Relaxed structures from a DFT study of Cl on O's site next to Ga on Al's site in Al2O3 (R-3c)

They can include metastable forms, forms that only their symmetry keeps from distorting, and reference structures, such as a clean host or a free molecule. Many lattices were held, and may come from another functional. Learned potentials proposed many of the starting structures, and made any amorphous part.

A supercell with the defect (75 Al, 1 Cl, 1 Ga and 113 O atoms, charge +2, net moment 1 μB), relaxed in HSE06:
190
Lattice="4.7596 10.9917 -4.3321 7.1393 -9.6178 -4.3321 -11.8989 -1.374 -4.3321" pbc="T T T"
Al -0.018 -0.005 -11.063
Al 0.004 -2.744 -10.586
Al 2.377 1.374 -10.589
Al -2.382 1.371 -10.505
O 1.654 -2.86 -9.759
O -0.734 -1.258 -9.752
O 4.025 -1.262 -9.77
O 1.45 0.002 -9.759
O 6.2 -0.002 -9.756
O 4.023 1.262 -9.761
O -3.103 5.38 -9.758
O -3.096 -5.367 -9.741
O -0.914 -4.118 -9.745
O -3.104 -2.856 -9.747
O -3.316 0.004 -9.724
O -0.726 1.264 -9.735
O -3.117 2.86 -9.713
O 1.652 2.864 -9.747
O -0.918 4.123 -9.747
Al 0.014 -5.495 -8.904
Al -4.684 -5.356 -8.868
Al -2.383 -1.371 -8.903
Al 2.38 -1.373 -8.928
Al 7.13 -1.355 -8.914
Al -4.775 2.743 -8.887
Al 0.008 2.749 -8.896
Al 4.745 2.734 -8.905
Al -2.379 6.865 -8.906
Al -2.336 -4.101 -8.419
Al 2.38 -4.122 -8.43
Al -4.761 0.004 -8.403
Al 0.004 -0.005 -8.424
Al 4.755 -0.003 -8.439
Al 9.506 -0.024 -8.416
Al -2.384 4.12 -8.399
Al 2.385 4.127 -8.406
Al -4.763 8.237 -8.43
Al -4.725 -8.126 -8.229
O -3.854 -9.597 -7.572
O -1.668 -8.35 -7.596
O 0.726 -6.764 -7.58
O -6.231 -5.542 -7.636
O -1.446 -5.488 -7.577
O 3.302 -5.507 -7.577
O -4.011 -4.211 -7.568
O 0.735 -4.238 -7.588
O 5.505 -4.249 -7.558
O -6.4 -2.657 -7.592
O -1.643 -2.628 -7.584
O 3.12 -2.641 -7.6
O 7.873 -2.616 -7.585
O -3.835 -1.372 -7.576
O 0.928 -1.381 -7.601
O 5.682 -1.373 -7.595
O 10.444 -1.373 -7.582
O -6.412 -0.119 -7.575
O -1.646 -0.106 -7.577
O 3.113 -0.12 -7.607
O 7.856 -0.1 -7.576
O -4.034 1.487 -7.568
O 0.728 1.487 -7.582
O 5.471 1.482 -7.581
O 10.184 1.484 -7.554
O -6.221 2.746 -7.571
O -1.454 2.75 -7.572
O 3.29 2.743 -7.578
O -4.033 4.011 -7.571
O 0.728 4.012 -7.578
O 5.45 4.014 -7.573
O -6.409 5.611 -7.582
O -1.649 5.604 -7.581
O 3.108 5.61 -7.571
O -3.838 6.865 -7.592
O 0.917 6.876 -7.586
O -6.422 8.144 -7.596
O -1.654 8.128 -7.595
O -4.05 9.735 -7.602
O -6.44 -8.364 -7.523
O -3.987 -6.686 -7.519
O 7.954 2.785 -7.509
Al 0.011 -2.751 -6.761
Al 4.766 -2.74 -6.765
Al 2.383 1.355 -6.771
Al -2.396 9.612 -6.755
Al -7.178 -6.889 -6.696
Al -2.331 -6.861 -6.708
Al 2.362 -6.886 -6.738
Al -4.759 -2.737 -6.735
Al 9.526 -2.733 -6.742
Al -7.143 1.371 -6.739
Al -2.382 1.375 -6.744
Al 7.096 1.362 -6.704
Al -4.76 5.496 -6.741
Al 0.005 5.503 -6.75
Al 4.747 5.499 -6.726
Al 2.348 -9.629 -6.269
Al 0.004 -5.491 -6.261
Al 4.693 -5.482 -6.265
Al -7.132 -1.369 -6.26
Al -2.382 -1.381 -6.263
Al 2.393 -1.395 -6.292
Al 7.149 -1.36 -6.271
Al 0.007 2.755 -6.272
Al 4.753 2.75 -6.257
Al -2.384 6.873 -6.267
Al 2.384 6.871 -6.259
Al 7.128 6.854 -6.257
Al -4.711 -5.501 -6.194
Al -4.761 2.745 -6.247
Al -9.486 2.781 -6.243
O -10.236 -1.507 -5.452
O 1.675 0.094 -5.47
O 3.978 -9.749 -5.39
Cl 6.345 -8.211 -5.422
O 1.639 -8.133 -5.41
O -0.915 -6.871 -5.413
O 3.802 -6.865 -5.384
O -3.084 -5.601 -5.385
O 1.641 -5.602 -5.412
O -5.495 -4.03 -5.437
O -0.73 -4.017 -5.42
O 4.018 -3.998 -5.432
O -8.048 -2.756 -5.427
O 1.465 -2.768 -5.446
O -3.305 -2.748 -5.414
O 6.227 -2.724 -5.418
O -5.491 -1.492 -5.418
O -0.721 -1.505 -5.442
O 4.039 -1.488 -5.435
O -7.887 0.114 -5.427
O -3.104 0.107 -5.412
O 6.413 0.108 -5.414
O -10.498 1.44 -5.413
O -5.685 1.368 -5.411
O -0.909 1.38 -5.403
O 3.847 1.365 -5.423
O -7.862 2.639 -5.411
O -3.102 2.628 -5.406
O 1.642 2.639 -5.392
O 6.389 2.63 -5.391
O -5.48 4.232 -5.411
O -0.722 4.231 -5.4
O 4.032 4.23 -5.409
O -3.296 5.497 -5.415
O 1.457 5.508 -5.427
O 6.215 5.489 -5.408
O 4.031 6.749 -5.411
O -0.734 6.765 -5.418
O 6.416 8.35 -5.425
O 1.645 8.356 -5.418
O 3.839 9.564 -5.439
O 6.279 -5.463 -5.148
Al 0.023 -0.032 -4.678
Al -2.377 -4.113 -4.563
Al 2.379 -4.116 -4.578
Al -9.534 0.004 -4.587
Al -4.766 -0.004 -4.579
Al 4.781 -0.013 -4.58
Al -2.386 4.128 -4.593
Al 2.401 4.145 -4.594
Al 4.765 8.217 -4.561
Al 4.456 -8.282 -4.414
Al 2.294 -6.819 -4.079
Al 0.001 -2.802 -4.129
Al -4.761 -2.747 -4.092
Al 4.748 -2.732 -4.142
Al -2.389 1.336 -4.107
Al 2.454 1.343 -4.146
Al -7.145 1.372 -4.094
Al 4.768 5.495 -4.082
Al -0.011 5.556 -4.125
O 0.926 -4.139 -3.253
O -1.646 -2.866 -3.258
O 3.137 -2.887 -3.263
O 0.811 -1.364 -3.321
O -4.038 -1.262 -3.252
O -1.421 -0.057 -3.278
O -6.226 -0.003 -3.257
O 3.332 -0.023 -3.27
O 0.813 1.111 -3.329
O 0.961 4.241 -3.265
O 3.097 -5.388 -3.241
O -4.022 1.253 -3.239
O -1.662 2.868 -3.237
O 3.083 2.856 -3.243
O 3.123 5.393 -3.242
Ga 0.15 2.711 -2.772
Al -2.404 -1.396 -2.416
Al 2.469 -1.419 -2.424
Al 0.114 -0.304 -2.081
